Calculated properties

At the DLPNO-CCSD(T)/CBS//B3LYP-D4 plus ωB97M-V/SMD solvation level, the Ge-Ge bond-breaking attack of OH⁻(aq) on the GeH2(GeH3)-GeH3 cluster model of germanium (no further explicit waters, etchant at 1 mol/L, associative path) (remark: this method missed its lab check; with so few waters the barrier may be far off; ωB97M-V's barriers for Ge and SiGe are far above those from measured etch rates) shows a Gibbs free energy barrier at 25 °C (largest rise from the reactants or any preceding minimum) of 80.7 kJ/mol and a per-bond log10 TST rate (rate in s⁻¹) for 1 M etchant at T = 25 °C of -1.3. According to r²SCAN-D4/SMD//B3LYP-D4, the aqueous oxidation of the Ge-H bond of GeH(SiH3)2-H (a cluster model of SiGe) by HO2⁻ (3 further explicit waters, etchant at 1 mol/L, one-step oxidation) (remark: this method missed its lab check; ωB97M-V's barriers for Ge and SiGe are far above those from measured etch rates) has a Gibbs free energy barrier at 25 °C (largest rise from the reactants or any preceding minimum) of 78.5 kJ/mol and a per-bond log10 TST rate (rate in s⁻¹) for 1 M etchant at T = 25 °C of -1.0. At the ωB97M-V/SMD//B3LYP-D4 level, the cleavage of the In–N bond by HF in water for the In(NH2)2(NH3)-NHIn(NH2)2(NH3) cluster model of InN (3 additional explicit water molecules, 1 M etchant, pathway in which the metal first binds the incoming group) (remark: this method missed its lab check; the metal has fewer neighbors than in many solids, so may react far more easily than its film; the metal may hold too few waters; ωB97M-V's barriers on metals are below measured ones; forms with a further bridge, which can be much lower, were left out) shows a Gibbs free energy barrier at 25 °C (largest rise from the reactants or any preceding minimum) of 52.9 kJ/mol and a per-bond log10 TST rate (rate in s⁻¹) for 1 M etchant at T = 25 °C of 3.5. According to LC-ωPBE-D3(BJ)/SMD//B3LYP-D4, the aqueous cleavage of the Si-O bond of Si(CH3)2-O in the ring Si(CH3)2O(SiH2O) (a cluster model of a low-k organosilicate) by water (helped by H3PO4) (3 further explicit waters, etchant at 1 mol/L, associative path) (remark: this method missed its lab check) has a Gibbs free energy barrier at 25 °C (largest rise from the reactants or any preceding minimum) of 43.5 kJ/mol and a per-bond log10 TST rate (rate in s⁻¹) for 1 M etchant at T = 25 °C of 5.2.